DFT results

## bixbyite indium oxide (#206), Cr_In defect, charge +2, spin 1/2, on the In site with 6 O at a mean 2.19 Å, about C2 symmetry, nucleus: Cr with 6 O at 1.73 to 2.24 Å, part of the defect and with the most spin
HSE06 results
remark: not checked against measurements
chromium-53 nuclear quadrupole coupling constant (NQCC): -9.19 MHz
nuclear quadrupole coupling asymmetry η: 0.56

## a-Si2N2O (1.7 NH2 nm⁻², 3.4 OH nm⁻², 3.4 NH nm⁻²), etch step (*N)(*O)2Si(NH2) + HF(g) → (*O)2SiF(NH2) + *NH (HF breaking the Si-N back bond), fourfold-coordinated Si, initially 1.63/1.64 Å from its O neighbors and 1.71/1.72 Å from its N neighbors, 1.72 Å bond dissociates, 1.18 nm² simulation cell
HSE06-D3(BJ)//r2SCAN+rVV10 results
remark: not checked against measurements; one patch of a glass that a learned potential made; one site of one small amorphous model; the surface is metastable, as it has a lower form
energy change on adsorption of the intact reactant (negative if bound): -0.92 eV

## zircon-type hafnium silicate, Ti_Hf defect, charge +1, spin 1/2, about C1 symmetry, nucleus: Si with 4 O at 1.61 to 1.67 Å, 1.67 Å from the atom with the most spin
HSE06 results
net unpaired spin inside the atomic Voronoi polyhedron: -0.009 electrons
integrated s spin density inside the atomic PAW sphere: -0.003 electrons
local p-channel spin population (PAW-sphere projection): -0.008 electrons
d-orbital spin population in the atom's PAW sphere: -0.001 electrons

## formation of GeH3SiHF2 from GeH4 and SiF2 via gas-phase insertion
ωB97X-D3(BJ) results
entropy of reaction at 298 K and 1 bar: -132.8 J/(mol K)
zero-point vibrational energy contribution to the heat of reaction: 10.2 kJ/mol